Calculated properties

HSE06@PBE run on monoclinic ordered PdTe0.5Se1.5 [#4], neutral Pd_Te, 24-atom host supercell finished: theoretical maximum gap around the Fermi energy = 0.632 eV, theoretical ε(lowest unoccupied) − ε(highest occupied) = 0.632 eV
HSE06@PBE run on trigonal CaBe2CS(11-20) surface [#156], 5.1 Å thick film finished: theoretical lowest direct band-gap energy E_dir = 2.183 eV
LDA run on alpha-cristobalite-like CO2(101) surface [#92], 9.9 Å thick film (remark: doubtful: it includes the strain energy of another functional's geometry) finished: surface energy per unit area = 0.2 J/m²
PW91 run on orthorhombic ordered NbAs0.5P0.5(010) surface [#44], 5.1 Å thick film finished: density of electronic states g(E) within roughly 0.2 eV on either side of the Fermi level = 0.938 states/eV per atom
PBE run on orthorhombic HfZrN(010) surface [#65], 3.8 Å thick film finished: work function Φ = 3.5 eV
SCC-DFTB (tight binding) run on lonsdaleite (C), neutral H_i, 72-atom host supercell finished: net spin magnetization integrated over the cell = 1 μB, largest local spin magnetic moment μ_spin = 0.498 μB
PBEsol run on tetragonal InGa2P2Sb(100) surface [#119], 8.2 Å thick film finished: average nearest-neighbour interatomic distance = 2.439 Å, separation of the film's two opposite outermost atomic planes = 6.724 Å, shortest nearest-neighbor distance = 2.322 Å
PBE run on monoclinic ordered Ta0.5Nb1.5O5 [#8] (remark: doubtful: it includes the strain energy of another functional's geometry) finished: enthalpy of formation = -2.6 eV per atom
PBEsol run on rhombohedral Pd3Bi2S2 [#166] finished: lattice constant a = 6.051 Å, lattice parameter c = 13.39 Å
LDA run on trigonal InGa2As2Sb(11-20) surface [#156], 4.3 Å thick film finished: E_vac − E_VBM = 5.3 eV
HSE03 run on GeSn5N8 [F-43m], Sb substituting for Sn (4-fold site), 20% Sb (remark: doubtful) finished: net spin magnetization integrated over the cell = 0.036 μB, largest local spin magnetic moment μ_spin = 0.010 μB
r2SCAN+D4 run on Au(311) surface, 8.6 Å thick film finished: density of electronic states g(E) within roughly 0.2 eV on either side of the Fermi level = 0.302 states/eV per atom
LDA run on orthorhombic ordered Zr0.5Ti0.5Si(100) surface [#31], 3.7 Å thick film (remark: doubtful: it includes the strain energy of another functional's geometry) finished: surface energy per unit area = 2.2 J/m²
optB88-vdW run on RhO2 [P42/mnm], F substituting for O, 1 in 16 (remark: doubtful: it includes the strain energy of another functional's geometry) finished: energy of substitution = -0.6 eV
PBEsol run on rhombohedral Mg2Cd2HgS5(11-20) surface [#160], 6.1 Å thick film finished: average nearest-neighbour interatomic distance = 2.435 Å, separation of the film's two opposite outermost atomic planes = 4.527 Å, shortest nearest-neighbor distance = 2.364 Å
PBEsol run on Mg3Ru2 [P4132], (001) surface, 6.9 Å film finished: density of electronic states g(E) within roughly 0.2 eV on either side of the Fermi level = 0.503 states/eV per atom